## Sc-Ta-Ga compound ScTa2Ga4 in No. 139
PET-MAD-S 1.6 (machine-learned potential) results
formation energy per atom: -0.45 eV/atom

## ordered CdSe0.5S0.25Te0.25 in No. 1, 60% unlike-species pairs, P1 ordering
DFT-r2SCAN results
formation energy per atom: -0.70 eV/atom

## titanium monosilicide in No. 65
SCAN+rVV10 results
formation energy per atom: -0.54 eV/atom
experiment: TiSi (orthorhombic, Pnma): formation enthalpy = -39.2 kcal/mol

## Pd-Au-Al compound PdAuAl2 in No. 12
PET-MAD-S 1.6 (machine-learned potential) results
formation energy per atom: -0.61 eV/atom

## HgAu2SiSeTe3 in No. 1
DFT (LDA) results
remark: doubtful: it includes the strain energy of another functional's geometry
formation energy per atom: 0.01 eV/atom

## PtHfSSe3 in No. 8
r2SCAN+D3(BJ) results
formation energy per atom: -1.00 eV/atom

## Sr-Li-Sn compound SrLiSn in No. 187
DFT-PBEsol results
formation energy per atom: -0.55 eV/atom

## ZrPt2SSe5 in Cm
DFT (LDA) results
remark: doubtful: it includes the strain energy of another functional's geometry
formation energy per atom: -0.69 eV/atom

## Al8P5As3 in Amm2, Amm2 order with 38% unlike pairs
MACE-MPA-0 (machine-learned potential) results
formation energy per atom: -0.58 eV/atom

## CdZnPbHgS4 in No. 8
BEEF-vdW results
formation energy per atom: -0.48 eV/atom

## ordered Rb0.5K0.5BaP in No. 115
DFT-HSE06 results
formation energy per atom: -0.74 eV/atom

## BAl2N2As in No. 156
DFT-HSE06 results
formation energy per atom: -0.95 eV/atom

## C30H20OS in No. 2
HSE06+D3(BJ) results
remark: doubtful: it includes the strain energy of another functional's geometry
formation energy per atom: 0.01 eV/atom

## Si6H22N2O6P2 in No. 14
r2SCAN+D3(BJ) results
formation energy per atom: -0.57 eV/atom

## Ta-Nb-W compound Ta3Nb2W3 in No. 71
r2SCAN+SOC results
remark: doubtful: it includes the strain energy of another functional's geometry
formation energy per atom: -0.07 eV/atom

## Ni-W compound NiW in No. 221
PET-OMat-S (machine-learned potential) results
formation energy per atom: 0.33 eV/atom